DFT results

With DFT (r2SCAN), we obtain for tetragonal Ga2GeTe (I-42d) a V/N of 26.5 A^3/atom.
Calculations on hexagonal ordered Hg0.25Cd0.75Se (P63mc) with hybrid DFT (HSE06) yield a calculated band-gap energy of 1.12 eV.
With DFT (r2SCAN), we obtain for Nb4SiSb2 (I4/mcm) a net magnetic moment μ of 0.00 μB/atom.
With r²SCAN, harmonic, we obtain for rhombohedral CuGeOs5V3 (R3m) (element: Ge) a softest optical mode frequency at the Γ point (r2SCAN, negative for an unstable mode) of 94 1/cm, a r2SCAN wavenumber of the highest optical mode at Γ excluding the non-analytical term of 294 1/cm, a softest cell-doubling zone-boundary phonon in r2SCAN (imaginary frequencies given as negative) of 48 1/cm, a most negative vibrational frequency with the r2SCAN meta-GGA (0 if all frequencies are real) of 0 1/cm, a r²SCAN maximum phonon frequency ω_max of 340 1/cm and a r²SCAN mean phonon frequency of 181 1/cm.
With DFT (r2SCAN), we obtain for NaPd3H (Amm2) a net magnetic moment μ of 0.00 μB/atom.
Calculations on NiCu2Zn (I4/mmm) with DFT (r2SCAN) yield a bulk modulus of 165 GPa.
With DFT (r2SCAN), we obtain for rhombohedral ordered Co2Sn1.5Ge1.5Te3 (10-11) (R-3) (no spin) a work function φ of 4.55 eV.
Calculations on hexagonal Al3N4Y (P63mc) with DFT (r2SCAN) yield an E_form of -1.53 eV/atom.